Relaxed structures from a DFT study of EtSH adsorbed on hydroxylated monoclinic ZrO2(-111), with 2.3 terminal OH, 2.3 bridging OH and 2.3 H2O per nm²

They can include metastable forms and reference structures, such as a clean host or a free molecule. Learned potentials proposed many of the starting structures, and made any amorphous part.

A slab (C2H30O84SZr36), relaxed in r2SCAN+rVV10 with the first 54 atoms held:
153
Lattice="11.9703 0 0 -4.9808 11.1149 0 0 0 32" pbc="T T F"
H 5.86 0.413 5.001
H 0.212 4.119 5
H 6.529 7.819 5
H 2.756 1.686 5.136
H 9.077 5.382 5.142
H 3.428 9.094 5.138
O 3.111 2.58 5.241
H 2.304 3.185 5.204
O -2.541 6.278 5.242
H 8.622 6.88 5.203
O 3.781 9.988 5.242
H 2.974 10.592 5.203
O 6.649 0.411 5.551
O 0.999 4.117 5.552
O 7.317 7.815 5.551
H 7.423 2.475 5.791
H 1.771 6.178 5.792
H -3.879 9.885 5.791
O 7.936 3.178 6.227
O 2.284 6.881 6.227
O -3.366 10.587 6.227
O 10.723 0.509 6.805
O 5.073 4.215 6.805
O -0.578 7.92 6.805
O 4.259 0.51 6.94
O -1.391 4.214 6.941
O 4.928 7.92 6.941
Zr 9.599 2.321 7.351
Zr 3.822 2.596 7.441
Zr 3.949 6.026 7.35
Zr -1.828 6.301 7.441
Zr -1.702 9.731 7.35
Zr 4.492 10.006 7.441
O 8.315 0.715 7.514
O 2.665 4.42 7.515
O -2.986 8.125 7.513
Zr 6.312 0.16 7.612
O 1.773 2 7.566
Zr 0.662 3.865 7.612
O 8.094 5.705 7.568
Zr 6.982 7.569 7.612
O 2.442 9.41 7.565
Zr 0.514 0.441 7.912
Zr 6.833 4.146 7.912
Zr 1.183 7.851 7.912
O 5.869 2.146 8.228
O 0.219 5.851 8.228
O 6.539 9.556 8.228
O -0.573 2.288 8.497
O 5.747 5.994 8.497
O 0.096 9.698 8.497
O 8.567 3.174 8.825
O 2.917 6.88 8.825
O -2.733 10.584 8.825
O 3.768 2.89 9.493
O -1.877 6.597 9.494
O 4.439 10.295 9.492
O 6.672 0.195 9.876
O 1.024 3.904 9.88
O 7.342 7.61 9.883
O 0.221 0.331 10.047
O 6.539 4.042 10.05
O 0.891 7.742 10.048
Zr 5.515 2.044 10.399
Zr -0.132 5.748 10.4
Zr 6.188 9.449 10.397
O 4.249 0.456 10.664
Zr -0.257 2.342 10.658
O -1.399 4.163 10.663
Zr 6.059 6.054 10.687
O 4.919 7.867 10.668
Zr 0.411 9.751 10.657
O 9.735 1.733 10.828
Zr 8.587 3.557 10.84
O 4.083 5.439 10.84
O -1.568 9.144 10.83
Zr -2.712 10.963 10.845
Zr 2.943 7.258 10.85
Zr 8.469 0.151 11.067
Zr 2.82 3.852 11.077
Zr -2.831 7.559 11.075
O 1.788 1.853 11.446
O 8.112 5.566 11.439
O 2.455 9.264 11.447
O 7.307 1.999 11.602
O 1.663 5.706 11.618
O -3.994 9.405 11.619
O 4.568 3.005 11.982
O -1.073 6.716 11.984
O 5.245 10.418 11.979
O -0.255 2.679 12.687
O 6.059 6.387 12.721
O 0.404 10.082 12.691
O 8.911 3.595 12.992
O 3.269 7.318 13.031
O -2.392 11.007 13.002
O 8.111 0.051 13.211
O 2.457 3.734 13.23
O -3.178 7.453 13.232
Zr 1.501 1.745 13.587
Zr 7.816 5.444 13.573
Zr 2.162 9.162 13.582
O 0.251 0.178 13.942
O 5.657 1.455 13.938
Zr 7.663 2.017 13.854
O 6.569 3.872 13.947
O 0.016 5.166 13.937
Zr 2.027 5.718 13.864
Zr -3.633 9.422 13.866
Zr 4.512 3.295 14.028
Zr -1.134 6.994 14.027
O 0.924 7.59 13.984
O 6.326 8.872 13.983
Zr 5.182 10.721 14.01
Zr -1.274 3.576 14.153
Zr -0.608 10.983 14.163
Zr 5.036 7.295 14.251
O 4.068 5.348 14.538
O 9.712 1.674 14.555
O -1.593 9.081 14.575
O 3.258 1.679 14.693
O -2.379 5.383 14.674
O 3.917 9.152 14.673
O 6.822 6.4 15.244
O 0.396 2.724 15.269
O 1.079 10.161 15.269
H 0.911 3.442 15.684
H 7.354 7.101 15.657
H 1.586 10.9 15.658
O 7.312 1.673 15.916
O 1.666 5.379 15.919
O -3.988 9.148 15.95
O 5.209 3.26 16.25
O 5.914 10.761 16.246
H 11.234 0.552 16.302
H 6.01 2.652 16.276
H 0.338 6.333 16.285
O -0.467 6.934 16.26
H 6.733 10.174 16.256
H 8.113 1.682 16.449
H 5.564 4.149 16.388
H -0.118 7.825 16.397
H 2.462 5.352 16.46
H -3.179 9.168 16.471
H 2.055 7.974 16.73
S 4.883 7.415 17.135
H 3.904 9.593 17.109
H 6.037 8.111 17.162
C 2.355 8.224 17.748
C 3.782 8.731 17.76
H 1.683 9.004 18.111
H 2.229 7.339 18.375
H 4.114 8.981 18.768

A slab (C2H30O84SZr36), relaxed in r2SCAN+rVV10 with the first 54 atoms held:
153
Lattice="11.9703 0 0 -4.9808 11.1149 0 0 0 32" pbc="T T F"
H 5.86 0.413 5.001
H 0.212 4.119 5
H 6.529 7.819 5
H 2.756 1.686 5.136
H 9.077 5.382 5.142
H 3.428 9.094 5.138
O 3.111 2.58 5.241
H 2.304 3.185 5.204
O -2.541 6.278 5.242
H 8.622 6.88 5.203
O 3.781 9.988 5.242
H 2.974 10.592 5.203
O 6.649 0.411 5.551
O 0.999 4.117 5.552
O 7.317 7.815 5.551
H 7.423 2.475 5.791
H 1.771 6.178 5.792
H -3.879 9.885 5.791
O 7.936 3.178 6.227
O 2.284 6.881 6.227
O -3.366 10.587 6.227
O 10.723 0.509 6.805
O 5.073 4.215 6.805
O -0.578 7.92 6.805
O 4.259 0.51 6.94
O -1.391 4.214 6.941
O 4.928 7.92 6.941
Zr 9.599 2.321 7.351
Zr 3.822 2.596 7.441
Zr 3.949 6.026 7.35
Zr -1.828 6.301 7.441
Zr -1.702 9.731 7.35
Zr 4.492 10.006 7.441
O 8.315 0.715 7.514
O 2.665 4.42 7.515
O -2.986 8.125 7.513
Zr 6.312 0.16 7.612
O 1.773 2 7.566
Zr 0.662 3.865 7.612
O 8.094 5.705 7.568
Zr 6.982 7.569 7.612
O 2.442 9.41 7.565
Zr 0.514 0.441 7.912
Zr 6.833 4.146 7.912
Zr 1.183 7.851 7.912
O 5.869 2.146 8.228
O 0.219 5.851 8.228
O 6.539 9.556 8.228
O -0.573 2.288 8.497
O 5.747 5.994 8.497
O 0.096 9.698 8.497
O 8.567 3.174 8.825
O 2.917 6.88 8.825
O -2.733 10.584 8.825
O 3.773 2.892 9.494
O -1.879 6.593 9.492
O 4.438 10.303 9.493
O 6.675 0.197 9.88
O 1.022 3.905 9.883
O 7.342 7.608 9.876
O 6.54 4.037 10.048
O 0.89 7.742 10.046
O 0.22 0.337 10.05
Zr 5.519 2.042 10.399
Zr -0.132 5.745 10.397
Zr 6.185 9.454 10.398
O 4.252 0.457 10.66
Zr -0.26 2.348 10.686
O -1.401 4.162 10.667
Zr 6.062 6.048 10.655
O 4.917 7.866 10.658
Zr 0.413 9.753 10.659
O 9.734 1.733 10.841
Zr 8.593 3.552 10.849
O 4.084 5.438 10.836
Zr 2.938 7.258 10.844
O -1.565 9.145 10.831
Zr -2.713 10.968 10.842
Zr 8.469 0.146 11.078
Zr 2.82 3.851 11.076
Zr -2.832 7.564 11.066
O 1.793 1.86 11.442
O 8.107 5.561 11.442
O 2.456 9.263 11.447
O 7.312 1.998 11.615
O 1.657 5.701 11.618
O -3.994 9.412 11.604
O 4.572 2.997 11.986
O -1.074 6.717 11.978
O 5.235 10.41 11.983
O -0.255 2.681 12.717
O 6.061 6.396 12.686
O 0.416 10.096 12.692
O 8.921 3.612 13.025
O 3.257 7.307 13.002
O -2.385 11.009 12.997
O 8.101 0.029 13.235
O 2.474 3.748 13.234
O -3.188 7.466 13.21
Zr 1.497 1.743 13.58
Zr 7.812 5.459 13.572
Zr 2.172 9.155 13.588
O 0.253 0.169 13.948
Zr 7.683 2.019 13.864
O 6.566 3.892 13.934
Zr 2.018 5.719 13.865
O 6.332 8.864 13.948
Zr -3.634 9.428 13.86
O 5.675 1.464 13.974
Zr 4.519 3.292 14.028
O 0.008 5.168 13.974
Zr -1.135 7.018 14.009
O 0.92 7.59 13.955
Zr 5.184 10.705 14.026
Zr -1.282 3.592 14.239
Zr 5.042 7.28 14.161
Zr -0.603 10.988 14.161
O 9.726 1.632 14.513
O 4.059 5.382 14.567
O -1.585 9.086 14.563
O 3.274 1.682 14.684
O -2.4 5.447 14.652
O 3.928 9.089 14.695
O 0.491 2.707 15.25
O 6.723 6.435 15.275
O 1.068 10.128 15.278
H 1.009 3.417 15.669
H 7.23 7.173 15.669
H 1.585 10.83 15.709
O 7.373 1.821 15.94
O 1.659 5.429 15.944
O -3.986 9.088 15.921
O 5.881 10.677 16.25
H 6.045 2.752 16.29
O 5.231 3.34 16.251
H 5.572 4.245 16.302
H 0.389 6.411 16.258
O -0.438 6.99 16.258
H 6.68 10.067 16.277
H 11.22 0.45 16.382
H -0.107 7.894 16.358
H 8.177 1.739 16.462
H 2.462 5.446 16.474
H -3.185 9.1 16.454
H 9.188 5.7 16.944
S 10.334 3.619 17.088
H -0.551 4.394 17.281
H 8.129 4.354 17.354
C 9.078 4.838 17.598
C 9.17 5.197 19.067
H -1.846 5.678 19.288
H 8.374 5.898 19.323
H 9.073 4.318 19.705

A slab (C2H30O84SZr36), relaxed in r2SCAN+rVV10 with the first 54 atoms held:
153
Lattice="11.9703 0 0 -4.9808 11.1149 0 0 0 32" pbc="T T F"
H 5.86 0.413 5.001
H 0.212 4.119 5
H 6.529 7.819 5
H 2.756 1.686 5.136
H 9.077 5.382 5.142
H 3.428 9.094 5.138
O 3.111 2.58 5.241
H 2.304 3.185 5.204
O -2.541 6.278 5.242
H 8.622 6.88 5.203
O 3.781 9.988 5.242
H 2.974 10.592 5.203
O 6.649 0.411 5.551
O 0.999 4.117 5.552
O 7.317 7.815 5.551
H 7.423 2.475 5.791
H 1.771 6.178 5.792
H -3.879 9.885 5.791
O 7.936 3.178 6.227
O 2.284 6.881 6.227
O -3.366 10.587 6.227
O 10.723 0.509 6.805
O 5.073 4.215 6.805
O -0.578 7.92 6.805
O 4.259 0.51 6.94
O -1.391 4.214 6.941
O 4.928 7.92 6.941
Zr 9.599 2.321 7.351
Zr 3.822 2.596 7.441
Zr 3.949 6.026 7.35
Zr -1.828 6.301 7.441
Zr -1.702 9.731 7.35
Zr 4.492 10.006 7.441
O 8.315 0.715 7.514
O 2.665 4.42 7.515
O -2.986 8.125 7.513
Zr 6.312 0.16 7.612
O 1.773 2 7.566
Zr 0.662 3.865 7.612
O 8.094 5.705 7.568
Zr 6.982 7.569 7.612
O 2.442 9.41 7.565
Zr 0.514 0.441 7.912
Zr 6.833 4.146 7.912
Zr 1.183 7.851 7.912
O 5.869 2.146 8.228
O 0.219 5.851 8.228
O 6.539 9.556 8.228
O -0.573 2.288 8.497
O 5.747 5.994 8.497
O 0.096 9.698 8.497
O 8.567 3.174 8.825
O 2.917 6.88 8.825
O -2.733 10.584 8.825
O 3.769 2.89 9.492
O -1.878 6.597 9.495
O 4.44 10.297 9.492
O 6.672 0.197 9.876
O 1.024 3.904 9.88
O 7.342 7.609 9.883
O 0.22 0.331 10.046
O 0.891 7.742 10.047
O 6.54 4.042 10.05
Zr 5.516 2.043 10.398
Zr -0.133 5.748 10.4
Zr 6.188 9.45 10.398
O 4.249 0.456 10.661
Zr -0.257 2.342 10.658
O -1.4 4.163 10.662
Zr 6.06 6.053 10.688
O 4.919 7.866 10.666
Zr 0.411 9.752 10.656
O 9.735 1.735 10.83
Zr 8.587 3.559 10.843
O 4.083 5.438 10.84
Zr 2.944 7.258 10.848
O -1.567 9.143 10.833
Zr -2.713 10.963 10.845
Zr 8.47 0.153 11.067
Zr 2.82 3.85 11.075
Zr -2.831 7.558 11.076
O 1.786 1.852 11.445
O 8.111 5.566 11.445
O 2.457 9.265 11.442
O 7.308 2.002 11.603
O 1.663 5.705 11.616
O -3.994 9.405 11.617
O 4.567 3.001 11.981
O -1.074 6.713 11.986
O 5.244 10.417 11.979
O -0.256 2.683 12.689
O 6.061 6.388 12.721
O 0.409 10.09 12.689
O 8.912 3.6 12.997
O 3.27 7.319 13.026
O -2.39 11.008 13.002
O 8.112 0.054 13.211
O 2.452 3.73 13.227
O -3.177 7.453 13.234
Zr 1.501 1.745 13.586
Zr 7.815 5.45 13.584
Zr 2.166 9.164 13.572
O 0.249 0.18 13.938
O 5.661 1.453 13.943
Zr 7.665 2.019 13.859
O 6.57 3.875 13.947
O 0.017 5.168 13.948
Zr 2.028 5.717 13.856
Zr -3.632 9.424 13.866
Zr 4.512 3.293 14.024
Zr -1.132 6.996 14.028
O 0.926 7.592 13.967
O 6.327 8.872 13.986
Zr 5.184 10.722 14.012
Zr -1.273 3.577 14.157
Zr 5.035 7.293 14.247
Zr -0.607 10.982 14.162
O 4.067 5.337 14.514
O 9.713 1.675 14.561
O -1.586 9.081 14.568
O 3.259 1.678 14.694
O -2.378 5.388 14.684
O 3.918 9.153 14.665
O 0.399 2.725 15.27
O 6.802 6.413 15.256
O 1.077 10.146 15.276
H 0.914 3.442 15.685
H 7.315 7.11 15.699
H 1.586 10.883 15.668
O 7.31 1.686 15.921
O 1.69 5.406 15.921
O -3.978 9.178 15.944
O 5.21 3.277 16.248
H 6.749 10.149 16.248
O 5.914 10.724 16.247
H 11.216 0.518 16.34
H 6.007 2.665 16.278
H 0.374 6.382 16.288
O -0.426 6.988 16.259
H -0.066 7.883 16.338
H 5.575 4.165 16.368
H 2.495 5.326 16.441
H 8.108 1.7 16.458
H 2.433 8.219 16.516
H -3.179 9.195 16.478
S 4.586 7.335 17.106
H 5.352 8.439 17.194
H 3.671 10.182 17.407
C 2.976 8.148 17.457
H 2.445 7.457 18.114
C 3.133 9.517 18.083
H 2.146 9.944 18.276
H 3.677 9.466 19.028

A slab (C2H30O84SZr36), relaxed in r2SCAN+rVV10 with the first 54 atoms held:
153
Lattice="11.9703 0 0 -4.9808 11.1149 0 0 0 32" pbc="T T F"
H 5.86 0.413 5.001
H 0.212 4.119 5
H 6.529 7.819 5
H 2.756 1.686 5.136
H 9.077 5.382 5.142
H 3.428 9.094 5.138
O 3.111 2.58 5.241
H 2.304 3.185 5.204
O -2.541 6.278 5.242
H 8.622 6.88 5.203
O 3.781 9.988 5.242
H 2.974 10.592 5.203
O 6.649 0.411 5.551
O 0.999 4.117 5.552
O 7.317 7.815 5.551
H 7.423 2.475 5.791
H 1.771 6.178 5.792
H -3.879 9.885 5.791
O 7.936 3.178 6.227
O 2.284 6.881 6.227
O -3.366 10.587 6.227
O 10.723 0.509 6.805
O 5.073 4.215 6.805
O -0.578 7.92 6.805
O 4.259 0.51 6.94
O -1.391 4.214 6.941
O 4.928 7.92 6.941
Zr 9.599 2.321 7.351
Zr 3.822 2.596 7.441
Zr 3.949 6.026 7.35
Zr -1.828 6.301 7.441
Zr -1.702 9.731 7.35
Zr 4.492 10.006 7.441
O 8.315 0.715 7.514
O 2.665 4.42 7.515
O -2.986 8.125 7.513
Zr 6.312 0.16 7.612
O 1.773 2 7.566
Zr 0.662 3.865 7.612
O 8.094 5.705 7.568
Zr 6.982 7.569 7.612
O 2.442 9.41 7.565
Zr 0.514 0.441 7.912
Zr 6.833 4.146 7.912
Zr 1.183 7.851 7.912
O 5.869 2.146 8.228
O 0.219 5.851 8.228
O 6.539 9.556 8.228
O -0.573 2.288 8.497
O 5.747 5.994 8.497
O 0.096 9.698 8.497
O 8.567 3.174 8.825
O 2.917 6.88 8.825
O -2.733 10.584 8.825
O 3.77 2.892 9.493
O -1.88 6.599 9.495
O 4.441 10.301 9.495
O 6.674 0.198 9.879
O 1.022 3.903 9.879
O 7.344 7.608 9.88
O 0.222 0.333 10.048
O 6.54 4.038 10.047
O 0.89 7.745 10.048
Zr 5.516 2.042 10.4
Zr -0.135 5.748 10.403
Zr 6.188 9.451 10.401
O 4.249 0.458 10.662
Zr -0.257 2.344 10.659
O -1.402 4.161 10.66
Zr 6.064 6.05 10.659
O 4.919 7.868 10.662
Zr 0.414 9.754 10.662
O 9.735 1.733 10.836
Zr 8.588 3.554 10.845
O 4.085 5.441 10.835
Zr 2.937 7.261 10.847
O -1.565 9.145 10.839
Zr -2.711 10.965 10.846
Zr 8.471 0.146 11.077
Zr 2.819 3.858 11.075
Zr -2.827 7.557 11.081
O 1.788 1.858 11.448
O 8.107 5.561 11.448
O 2.458 9.268 11.45
O 7.307 1.995 11.613
O 1.658 5.705 11.61
O -3.989 9.407 11.615
O 4.571 3.01 11.983
O -1.082 6.707 11.989
O 5.243 10.414 11.988
O -0.255 2.691 12.691
O 6.066 6.397 12.69
O 0.416 10.101 12.692
O 8.908 3.598 12.998
O 3.26 7.309 13.006
O -2.387 11.021 13.008
O 8.12 0.042 13.235
O 2.464 3.754 13.23
O -3.189 7.447 13.239
Zr 1.499 1.754 13.586
Zr 7.821 5.452 13.589
Zr 2.168 9.158 13.595
Zr 7.671 2.019 13.862
Zr 2.016 5.728 13.873
Zr -3.626 9.429 13.864
O 0.252 0.186 13.953
O 5.659 1.47 13.95
Zr 4.513 3.308 14.024
O 6.57 3.888 13.955
O 0.013 5.168 13.957
Zr -1.133 7.008 14.043
O 0.916 7.592 13.953
O 6.336 8.879 13.962
Zr 5.187 10.708 14.032
Zr -1.276 3.578 14.164
Zr 5.048 7.282 14.163
Zr -0.597 10.991 14.168
O -1.578 9.074 14.535
O 9.714 1.676 14.563
O 4.071 5.381 14.56
O 3.26 1.708 14.68
O -2.396 5.38 14.681
O 3.937 9.098 14.691
O 1.108 10.161 15.25
O 0.406 2.733 15.276
O 6.724 6.437 15.272
H 0.912 3.46 15.686
H 7.238 7.153 15.688
H 1.627 10.88 15.657
O 7.304 1.705 15.926
O 1.677 5.422 15.93
O -3.949 9.133 15.932
H 11.252 0.494 16.335
H 6.024 2.672 16.268
O 5.211 3.271 16.253
H 0.339 6.372 16.304
O -0.52 6.885 16.255
H 6.697 10.108 16.295
O 5.903 10.718 16.255
H 5.56 4.165 16.372
H -1.86 10.825 16.419
H 8.094 1.702 16.475
H 2.475 5.425 16.466
H -3.143 9.046 16.452
H -0.376 7.757 16.66
H 4.644 0.477 16.965
C 3.695 0.042 17.292
H 2.678 1.913 17.425
C 2.888 1.059 18.071
S -0.797 9.672 18.23
H 1.94 0.632 18.402
H -2.021 9.386 18.709
H 3.437 1.404 18.947
